crystal & case & theory & remark & TS bond length of the new H-O bond [Å] & TS bond length of the new Pd-O bond [Å] & saddle-point distance R(O···H) of the bond broken in the reaction [Å] & interatomic Pd-O distance at the TS for the shorter of two bonds that break [Å] & interatomic Pd-O distance at the TS for the longer of two bonds that break [Å] & saddle-point imaginary-mode frequency (lower bound) [cm-1] \\
\hline
amorphous SiO2 with a surface OH density of 4.1 nm⁻² & reaction O-H* + O-Pd(acac)* → (O)2Pd* + Hacac (later ligand exchange; following O-H* + Pd(acac)2 → O-Pd(acac)* + Hacac; the grafted Pd is bonded to one O and one OH of the surface), 1.45 nm² supercell & r2SCAN+rVV10 & one patch of a glass that a learned potential made & 1.09 & 2.04 & 1.44 & 1.99 & 2.00 & 696 \\